Calculated properties

| compound | space group | system | theory | remark | result |
|---|---|---|---|---|---|
| MgCd₃S₂Se₂ | R3m | neutral Va(Mg) defect, 32-atom cell | DFT-PBEsol | doubtful: the moment doesn't fit the electron count, so bands are partly filled on this k-mesh | calculated widest DOS gap near the Fermi level EF 1.009 eV; calculated occupied-unoccupied gap 0.000 eV |
| NaLi₃S₄ | C222 | - | DD-r2SCANH | - | calculated bandgap 3.51 eV |